Calculated properties

1. V2RhC (R3m), (11-20) surface, 7.1 Å slab: PBEsol density of states within about 0.2 eV of the Fermi energy 0.968 states/eV per atom
2. FrRbMnF5 (Pmmm), cobalt dopant on a manganese site, substitution level 1/4: r²SCAN total magnetic moment per cell 0.000 μ_B, max. atomic spin moment m_s 3.417 μ_B
3. NiCN2 (Cmcm), As substituting for N, 1 in 16: vdW-DF2 (remark: doubtful: it includes the strain energy of another functional's geometry) energy of substitution 2.82 eV
4. Nb4N5 (I4/m), B substituting for N (4-fold site), 1 in 20: r²SCAN density of states within about 0.4 eV of the Fermi energy 0.213 states/eV per atom
5. PtCo3Ni (Cm): r²SCAN density of states within about 0.4 eV of the Fermi energy 0.957 states/eV per atom, spin polarization ratio near the Fermi energy -67.70 %, Voigt–Reuss–Hill shear modulus 102.6 GPa, modulus of elasticity (Hill average) 266.5 GPa, max. atomic spin moment m_s 2.022 μ_B, Voigt-Reuss-Hill Poisson ratio ν_VRH 0.299
6. ScPtSn (P6_3mc), (10-10) surface, 7.8 Å slab: r²SCAN work function φ 4.72 eV
7. ordered W0.4Mo0.6 (I4/mmm): r2SCAN+SOC density of states within about 0.2 eV of the Fermi energy 0.480 states/eV per atom
8. GeSb3Se6 (P1), chlorine dopant on a selenium site (next to 1 Ge and 1 Sb), substitution level 1/18: rVV10 (remark: doubtful: the cells may differ in a second way, such as a distortion that only some of them made, so their differences needn't come from the stated change) average distance from the dopant site to its 2 nearest neighbors 2.869 Å, relative change in volume per atom -2.946 %
9. gadolinium indate (P6_3cm), nitrogen dopant on an oxygen site (site 4 of 4), substitution level 1/18: HSE06 (remark: doubtful: it includes the strain energy of another functional's geometry) energy of substitution 5.44 eV
10. AuCuSeS3 (P2_1/m): r²SCAN cell volume per atom 20.6 A^3/atom
11. CdHg4S2Te3 (Cm): HSE06 calculated band gap E_g 0.00 eV
12. MnRuCoSn (F-43m), (110) surface, 4.3 Å slab: PBEsol magnetic moment per atom 0.94 Bohr magnetons per atom
13. PtZn3 (Pm-3m): PBEsol density of states within about 0.4 eV of the Fermi energy 0.292 states/eV per atom
14. LaY2Ni4Zn2 (C2/m): PBEsol bulk modulus 98 GPa
15. Hf2Co3Ge (P6_3/mmc): MACE-MPA-0 (machine-learned potential) cell volume per atom 14.1 A^3/atom
16. NbAuAl (P63/mmc): HSE06 calculated band gap E_g 0.00 eV
17. BaAuNiSn2, (100) film, ca. 9 Å thick, in the ordered crystal's own setting, outermost Sn sites occupied by Si: PBEsol calculated band gap E_g 0.00 eV
18. Ba2Pt4Cu5Au (Cmmm): r²SCAN bulk modulus 112 GPa
19. K2Rh2SeS3 (Cm): PET-OMat-S (machine-learned potential) cell volume per atom 21.4 A^3/atom
20. IrNi (I4_1/amd), (100) surface, 3.6 Å slab: r²SCAN density of states within about 0.2 eV of the Fermi energy 1.804 states/eV per atom
21. orthorhombic-I ZrO2 (Pbca), (010) surface, 5.0 Å film: HISS CBM depth below vacuum 2.96 eV; vs lab value: ZrO2 (phase not stated): electron affinity = 2.07 eV
22. SrThCl6 (R-3), (10-10) surface, 5.9 Å slab: PBEsol mean NN distance 2.691 Å, slab thickness between the outermost nuclei 4.329 Å, shortest interatomic distance d_min 2.641 Å
23. FeCo4 (P-3m1), (0001) surface, 20.2 Å slab: PBEsol+DMFT largest persistent d-electron local moment in the paramagnet 1.170 μ_B, largest instantaneous d-shell magnetic moment 2.142 μ_B, mass enhancement factor 2.200
24. ordered WS1.5Te0.5 (P2/m): BEEF-vdW hole effective mass (harmonic mean over directions) 1.080 m0
25. La3RhAl3Ge2 (P31m), neutral vacancy on the lanthanum sublattice, 27-atom simulation cell, with respect to the elemental phases: SevenNet-l3i5 (machine-learned potential) ΔE_f 2.77 eV
26. Fe3PtNi4 (I4/mmm), neutral vacancy on the iron sublattice (next to 2 Fe, 8 Ni and 2 Pt), 32-atom simulation cell: r2SCAN+rVV10 density of states within about 0.4 eV of the Fermi energy 0.566 states/eV per atom, spin polarization ratio near the Fermi energy -50.89 %, total magnetic moment per cell 47 μ_B, max. atomic spin moment m_s 3.233 μ_B
27. RbSO2H (C2/m), neutral vacancy on the rubidium sublattice (5-fold site), 40-atom simulation cell, with respect to the elemental phases: r2SCAN+rVV10 ΔE_f 4.54 eV
28. Y2Pt2Bi (P4/mbm), neutral platinum on the yttrium site, 30-atom simulation cell: SOGGA density of states within about 0.4 eV of the Fermi energy 0.468 states/eV per atom
29. TaTcIrAl (F-43m): PET-OMat-S (machine-learned potential) frequency of the lowest Γ-point optical mode (negative values denote imaginary frequencies) 153.2 1/cm
30. PtCdAg3 (Cm): SOGGA (remark: doubtful: it includes the strain energy of another functional's geometry) ΔH_f -0.06 eV per atom
31. Au3GaAl2 (P2_1/m), neutral vacancy on the gold sublattice (next to 3 Al, 3 Au and 3 Ga), 24-atom simulation cell: HSE06 density of states within about 0.4 eV of the Fermi energy 0.246 states/eV per atom
32. Mg3MnN3 (Cmcm), neutral vacancy on the manganese sublattice, 28-atom simulation cell, with respect to the elemental phases: BEEF-vdW (remark: doubtful: it includes the strain energy of another functional's geometry) ΔE_f 4.29 eV